Computed values

When BiCu2F4S2Sb (Amm2, no. 38) is calculated with r2SCAN, the photon energy at which the absorption coefficient reaches 10 μm⁻¹ is 2.663 eV, the R at 589 nm is 22.53 %, the refractive index at a wavelength of 589 nm is 2.807, the 589 nm extinction coefficient is 0.005, the refractive index at a wavelength of 193 nm is 2.211 and the 193 nm extinction coefficient is 1.570.

We ran HSE06 on Ba6Bi3N2 (I4/mmm, no. 139) (remark: doubtful: it relaxed to a cell whose proportions differ from the given one's by over 8%) and found that its calculated electronic band gap is 0.00 eV.

We ran PBEsol on Au2GaMg (P6_3/mmc, no. 194) (under biaxial strain of +1.5% in the (11-20) plane) and found that its DOS near EF (about ±0.2 eV) is 0.218 states/eV per atom, its E_strained − E_unstrained is 3.206 meV/atom and its mean in-plane normal stress in the tension-positive convention is 2.019 GPa.

When Cd7BeS6Se2 (P3m1) (+2% biaxial strain in the (11-20) plane) is calculated with HSE06, the calculated min. direct gap is 1.451 eV, the E_strained − E_unstrained is 4.932 meV/atom and the mean in-plane normal stress in the tension-positive convention is 1.721 GPa.

When HfNi7 (P-6m2, no. 187) is calculated with mBEEF, the DOS near EF (about ±0.2 eV) is 0.943 states/eV per atom, the spin polarisation in the vicinity of the Fermi level is -65.03 % and the max. atomic spin moment ms is 0.785 Bohr magnetons.

When K3SeTaTe3 (R3m, no. 160) (uniaxial [0001] strain of +0.5%) is calculated with HSE06, the a-axis lattice constant is 12.28 Å, the c lattice constant is 7.130 Å, the ρ_calc is 4.064 g cm⁻³, the average distance from each atom to its closest neighbor is 2.805 Å, the shortest Se–neighbor distance in the first coordination shell is 2.359 Å and the longest Se–neighbour distance in the first coordination sphere is 2.359 Å.

When CrIr4 (I4/m) is calculated with MACE-MPA-0 (machine-learned potential), the atomic volume is 14.1 A^3/atom.

We ran HSE06 on Cl3CsK2 (P-3m1, no. 164) and found that its formation enthalpy is -2.06 eV atom⁻¹.

We ran rMS-RPBEl on CoGeNi3Pt2Si5 (Pmm2, no. 25) and found that its DOS near EF (about ±0.4 eV) is 0.269 states/eV per atom.

When ZrTaAl (P63/mmc) is calculated with PBEsol, the frequency of the lowest Γ-point optical mode (negative values denote imaginary frequencies) is 106.4 cm^-1.

When BaBrO6Rh (P312, no. 149) is calculated with r2SCAN, the atomic volume is 14.6 A^3/atom.

When InGa3As2P2 (Pmm2) is calculated with PBEsol, the atomic volume is 22.6 A^3/atom.

When GeTi3 (Pm-3n, no. 223) is calculated with PET-OMat-S (machine-learned potential), the formation enthalpy is -0.41 eV atom⁻¹.

We ran mBEEF on BaHfO8Sb2 (C2/m, no. 12) (at the lattice parameters of BaHfAs2O8) and found that its effective mass of electrons is 0.53 m₀.

When In3Pd (Pmmn, no. 59) is calculated with PBEsol, the formation enthalpy is -0.22 eV atom⁻¹.

When O8Sr2Zr3 (C2/m, no. 12) is calculated with r2SCAN, the effective mass of electrons is 1.29 m₀.

When Al2BaO6Ti (R-3, no. 148) is calculated with HSE06, the calculated min. direct gap is 5.070 eV and the median optical excitation energy is 10.77 eV.

When MgNb2Pt9 (P4/mmm, no. 123) is calculated with SevenNet-l3i5 (machine-learned potential) (remark: without LO-TO splitting), the ω_max(Γ) is 276 cm^-1.

When Ga2NbTa2 (P4/mbm, no. 127) is calculated with PBEsol, the atomic volume is 16.3 A^3/atom.

We ran r2SCAN on BaPbTiNbO6 (I4/mmm) and found that its atomic volume is 13.1 A^3/atom.

We ran HSE06+D3(BJ) on Pd3TaTeSe7 (Pm) (-1.2% uniaxial strain along [001]) and found that its atomic volume is 20.2 A^3/atom.

When Bi2Ca2CsRb (P4mm, no. 99) is calculated with PBEsol, the atomic volume is 42.8 A^3/atom.

We ran HSE06 on SnC (tin carbide) (R3m, no. 160) and found that its atomic volume is 15.9 A^3/atom.

When TiPdGe (Pnma) is calculated with r2SCAN, the longest Ti–neighbour distance in the first coordination sphere is 3.397 Å.